DFT results

With PBEsol, we obtain for Be-doped rock-salt MgO (2 Be replacing Mg in 16 formula units) (+2% equibiaxial strain in the (111) film plane, single quasirandom cell in space group P1, a ≤ b ≤ c in the pseudocubic frame) (remark: not checked against measurements) a lattice constant a of 4.229 Å, a lattice constant b of 4.231 Å, a lattice constant c of 4.255 Å, a volume per formula unit of 19.02 Å³ and a largest deviation of a cell angle from 90° of 1.6 degrees. With r2SCAN, we obtain for WN (tungsten mononitride) in Pm-3m, no. 221 a lattice constant a of 4.101 Å. Calculations on the rutile polymorph of TiO2 ((001) epi film, biaxial strain -0.5%, SG P42/mnm, ideal rutile axes a ≤ b) with PBEsol (remark: not checked against measurements; its symmetry isn't settled) yield a lattice constant a of 4.570 Å, a lattice constant b of 4.570 Å, a lattice constant c of 2.948 Å and a volume per formula unit of 30.79 Å³. Calculations on the 8-formula-unit perovskite CaTiO3 cell containing 1 N and 1 F in place of O atoms (minimum-energy configuration among those sampled, fully optimized, P1 symmetry, a ≤ b ≤ c in pseudocubic notation) with r2SCAN+rVV10 (remark: not checked against measurements) yield a lattice constant a of 3.798 Å, a lattice constant b of 3.808 Å, a lattice constant c of 3.850 Å, a volume per formula unit of 55.68 Å³, a mean bond angle at the anions that join octahedra of 153.8 degrees and a largest deviation of a cell angle from 90° of 1.0 degrees.